Simulation summary

| Formula | Symmetry | System | Method | Remark | Calculated energy band gap [eV] | measured |
|---|---|---|---|---|---|---|
| 2H-WSe<sub>2</sub> | - | (0001) in-plane biaxial strain of +2.4% | optB88-vdW | - | 0.8 | WSe2 (P63/mmc): band gap 1.2 eV (n-type) |
| MgO | Fm-3m | +3% uniaxial strain along [111] | PBEsol+D3 | - | 4.2 | unstrained MgO (Fm-3m): band gap 8.0 eV (probably optical gap) |
| clinocervantite (SbO<sub>2</sub>) | - | under uniaxial strain of +1.5% in the [100] direction | HSE06@PBE | - | 3.3 | unstrained SbO2 (phase not stated): optical gap 2.95 eV (UV spectroscopy) |
| CoNiSnSi | P4mm | -1.5% biaxial strain in the (001) plane | DFT (PBE) | - | 0.0 | - |
| Cs2NaYCl6 | P4/mmm | at 8 GPa | DFT (PBEsol) | - | 3.7 | - |
| HfSnS<sub>2</sub>Se<sub>2</sub> | P3m1, trigonal | (0001) in-plane biaxial strain of -3.6% | PBE+D3(BJ) | doubtful: the gap is so narrow that the bands may be crossed or inverted | 0.1 | - |
| ordered W<sub>0.25</sub>Mo<sub>0.75</sub>O<sub>3</sub> | Pm, monoclinic | (001) in-plane biaxial strain of +1.2% | B3LYP | - | 3.2 | - |
| Pt<sub>3</sub>AlPb<sub>2</sub>I<sub>2</sub> | Imm2, orthorhombic | - | DFT-LDA | - | 0.0 | - |